First-principles data

r2SCAN + Boltzmann transport with a constant mean free path predicts that B19 MoRh (space group Pmma) (r2SCAN structure, axes b < a < c) (remark: this method missed its lab check; the lattice has imaginary phonons at 295 K in one or more functionals) has an ordinary RH (B ∥ a, B → 0, 295 K) of 1.75 ×10⁻¹⁰ m³/C, an ordinary Hall coefficient R0 at 295 K in a weak field parallel to b (negative for electron-like carriers) of 1.82 ×10⁻¹⁰ m³/C, an ordinary part of the weak-field Hall coefficient at 295 K for H//c (RH < 0 if electron-like) of 0.648 ×10⁻¹⁰ m³/C and a directionally averaged low-field Hall coefficient R0 at T = 295 K of 1.41 ×10⁻¹⁰ m³/C. r2SCAN predicts that an In atom (bonded to 5 O; to 6 O without the defect; 2.42 Å from the defect) at an O vacancy (charge 0; the missing O was bonded to 2 In and 1 Ga; nearest metals Ga at 1.9 Å, In at 1.9 Å, In at 2.4 Å, Zn at 3.3 Å and Zn at 3.4 Å) in low-density amorphous structure of InGaZnO₄ at 4.75 grams per cubic centimetre (remark: such values missed their lab check, which had only other elements; a learned potential made the glass; the structure isn't a minimum in HSE06) has a C_Q (e²qQ/h) of ¹¹⁵In of 182 MHz and an EFG asymmetry parameter η of 0.73. optB88-vdW//r2SCAN+rVV10 gives bis(ethylbenzene)molybdenum adsorbed on SiOCH model surface of methylated a-SiO₂ (2.8 Si-CH₃/nm², 1.4 OH/nm²) (in-plane cell area 1.45 nm²) (remark: not checked against measurements; one patch of a glass that a learned potential made; the slab may have a lower form) a molecular adsorption energy (negative if bound) of -1.10 eV. r2SCAN+SOC gives LuCuSn (space group P63/mmc) (r2SCAN structure) a ρλ along the a axis at constant λ of 20.2 ×10⁻¹⁶ Ω m², a ρλ along the c axis at constant λ of 35.2 ×10⁻¹⁶ Ω m² and a resistivity-mean free path product ρλ in the constant-λ approximation (from the orientationally averaged conductivity) of 23.6 ×10⁻¹⁶ Ω m². RPBE//r2SCAN+rVV10 predicts that the reaction HF(g) → HF(surface, split or whole) on wurtzite ZnO(10-10) (initially clean) at a coverage of 1.5 HF/nm² (1.34 nm² slab cell) (remark: not checked against measurements) has an average reaction energy from zero to this coverage of -1.30 eV and an average reaction energy from 0.7 per nm² to this coverage of -1.52 eV. transition-state theory on HSE06-D3(BJ)//r2SCAN+rVV10 predicts that the reaction N-Si(SiCl3)Cl2* + NH3 → N-Si(SiCl3)Cl(NH2)* + HCl (co-reactant's ligand exchange; following N-H* + Si2Cl6 → N-Si(SiCl3)Cl2* + HCl; the grafted Si is bonded to one NH of the surface; SiCl3 = trichlorosilyl) on beta-Si₃N₄ (0001) surface, 6.0 NH₂/nm² + 6.0 NH/nm² (in-plane supercell area 1.50 nm²) (remark: r2SCAN+rVV10 missed its lab check on barriers; the products lie above the transition state; the saddle may be that of another motion) has a log₁₀ of the rate of crossing the barrier from the gas, per free site, in s⁻¹, at p = 1 Torr and T = 100 °C of 0.0, a log₁₀ of the rate of crossing the barrier from the gas, per free site, in s⁻¹, at p = 1 Torr and T = 200 °C of 0.6, a log₁₀ of the rate of crossing the barrier from the gas, per free site, in s⁻¹, at p = 1 Torr and T = 300 °C of 1.0, a log₁₀ of the rate of crossing the barrier from the gas, per free site, in s⁻¹, at p = 1 Torr and T = 400 °C of 1.3, a log10[k(100 °C)/s⁻¹], starting from the adsorbed state of 5.8 and a log10[k(200 °C)/s⁻¹], starting from the adsorbed state of 7.6. RPBE//rev-vdW-DF2 gives Al-terminated RuAl(100) with an adsorbed C atom (remark: the same calculation in rev-vdW-DF2 missed its lab check) an energy of formation from CH₄(g) and H₂(g) of 2.68 eV. DD-r2SCAN predicts that Sn on the Al site in wurtzite aluminum nitride (space group P6₃mc) (total magnetic moment 0 μB for q = +1 and 1 μB for q = 0) (remark: one charge is never the lowest (negative U); such barriers missed their lab check, and real ones can be far lower) has a Marcus barrier for conduction-band electron capture by the +1 charge state of 0.02 eV. r2SCAN-D4/SMD//B3LYP-D4 with no outer waters gives [Mn(H₂O)₆]²⁺ + NO₃⁻ = [Mn(NO₃)(H₂O)₅]⁺ + H₂O (aqueous) (ligand, in any protonation state: nitrate) (remark: the same calculation in ωB97M-V/SMD missed its lab check; the method's mean absolute error on like measurements is 8.8 log units) a binding constant expressed as log10 K at 25 °C of 2.1. HSE06 on r2SCAN geometries predicts that an O atom (bonded to 1 Ga and 2 Zn; 3.62 Å from the defect) at an O vacancy holding one H (charge +1; as H on metal; the missing O was bonded to 2 In and 1 Ga; nearest metals Ga at 1.8 Å, In at 2.1 Å, In at 2.2 Å, Ga at 3.1 Å and Ga at 3.2 Å) in In-Ga-Zn oxide (amorphous, 1:3:2 metal atomic ratio) (remark: such values missed their lab check; a learned potential made the glass) has a ¹⁷O quadrupolar coupling constant C_Q of 4.62 MHz. r2SCAN predicts that La-substituted wurtzite Al₀.₆₇Sc₀.₃₃N (4.17% cation-site substitution) (fully relaxed, one Al₃₀Sc₁₆La₂N₄₈ SQS, uniform switching through the layered hexagonal (P6_3/mmc) structure) (remark: not checked against measurements) has a ferroelectric switching energy barrier of 139.9 meV per formula unit, an energy difference between the reversed and initial states at fixed dopant positions of 5.8 meV per formula unit and a Ps = ΔP/2 along the c axis of 108.0 μC cm⁻². ωB97X-D3(BJ) gives the activated complex in the gas-phase protolytic reaction between RhCl(PF₃)₂ and N₂H₄ that yields Rh(NH₂NH)(PF₃)₂ and HCl (step 1 of the 2-step path with 2S+1 = 1) a Rh-Cl bond length (bond that breaks during the reaction) of 3.36 Å, a bond order (Mayer) of the Rh–Cl bond broken on going from reactants to products of 0.13, a H-N bond length (bond that breaks during the reaction) of 1.05 Å, a bond order (Mayer) of the H–N bond broken on going from reactants to products of 0.82, a rhodium–nitrogen distance for the bond that the reaction forms of 2.07 Å and a Rh-N Mayer bond order (bond formed by the reaction) of 1.04.